scalar-relativistic MP2 gives a free pair of neutral chlorine and lead atoms (energies in the center-of-mass system, classical scattering by the repulsive branch of the lowest state identified) (remark: not checked against measurements; less sure, as one determinant describes the pair poorly) a transport cross section at 3000 eV of 0.779 Å². RPBE gives the Σ21 (4-21)[11-2] symmetric tilt grain boundary in rock-salt TaC (remark: not checked against measurements) a work of separation, W_sep of 2.74 J m⁻². LDA on r2SCAN+rVV10 geometries predicts that an isolated slab with 5 metal-atom layers built from bulk P21/c Hf0.5Zr0.5O2 in the (111) orientation (2×1 slab model, Hf and Zr on alternating atomic planes, nothing adsorbed) (remark: not checked against measurements) has a surface energy σ (mean of both faces) of 1.6 J m⁻², a ΔE vs. bulk monoclinic (P21/c) of 482.7 meV per cation and an absolute vacuum-level difference between the two surfaces of 0.01 eV. CCSD(T)//ωB97X-D3(BJ) predicts that the gas-phase reaction e + GaH2(NH3) → NH3⁺ + GaH2 + 2e (remark: not checked against measurements) has a 0 K thermochemical threshold energy of 10.84 eV. rev-vdW-DF2//r2SCAN+rVV10 gives the etch step (*Si)GeH3 + HF(g) + H2O(g) → *SiH + GeH3F(g) + H2O(g) (HF breaking the last Ge-Si back bond, with H2O as the proton's relay) on (111) surface of silicon with every outermost atom terminated by a single hydrogen atom (simulation box with 1.15 nm² in-plane area) (remark: not checked against measurements) a ΔE_ads of the co-adsorbed reactant pair (negative if favorable) of -0.68 eV, a reaction energy from separated reactants to separated products of 0.02 eV, an adsorbed product complex energy with respect to the isolated reactants of -0.44 eV and a desorption energy E_des of both gas-phase products of 0.46 eV. scalar-relativistic r2SCAN predicts that an isolated pair of neutral He and Sr atoms (lowest electronic state found, the interaction energy over the bare nuclei's repulsion) (remark: not checked against measurements) has a screening function χ at an internuclear separation of 0.3 Å of 0.187, a screening function χ at an internuclear separation of 0.35 Å of 0.158, a screening function χ at an internuclear separation of 0.4 Å of 0.135, a screening function χ at an internuclear separation of 0.45 Å of 0.114, a screening function χ at an internuclear separation of 0.5 Å of 0.0961 and a screening function χ at an internuclear separation of 0.6 Å of 0.0686. HISS predicts that the N_O defect in a-In-Ga-Zn-O with a cation ratio of In:Ga:Zn = 1:2:1 (O site with O–Ga bonds of 1.82, 1.85 and 2.09 Å before defect formation, εF at the CBM, μ = ½E(N2) and ½E(O2)) (remark: a learned potential made the glass; not checked against measurements, and a related check on crystals missed; one site in one model; includes a lasting rearrangement of the glass) has a ΔEf (charge +1) of 5.16 eV. r2SCAN+rVV10 predicts that the clean α-Al2O3(0001) surface with an adsorbed Ta_2 cluster (before reaction with the surface) (remark: this method missed its lab check) has an energy of the heaped or upright form less the flat-lying form of 0.82 eV.